DFT results

| formula | theory | result |
|---|---|---|
| molecular F3Si-OCH3 | r²SCAN-D4 (PySCF, basis: jun-cc-pV(Q+d)Z) | ΔE for the reaction with one F atom -1.821 eV |
| C hopping along NH(for O)-Si⁴⁺-O at a Si(001)/SiO2 interface, model A (around 28: Si-O-Si 148° and 148°) | HSE06 (CP2K, on relaxed structures, arrangements: 3) | reaction energy of the hop 0.890 eV |
| Si/amorphous Ti0.33Si0.67 interface (sample 2) with As in place of Si at site 4 of layer 2 (neighboring atoms: 1 Ti and 4 Si) | HSE06 + SOC | segregation energy ΔE_seg vs. bulk -0.75 eV; electron injection barrier shift -0.213 eV |
| oxygen on Ir_ML/Pt(111) | the mean of r²SCAN and BEEF-vdW | E_ads(O) at 1/4 ML -2.19 eV; ΔWF at 1/4 ML coverage 0.10 eV; energy to exchange the top two layers with adsorbed oxygen 0.19 eV per atom |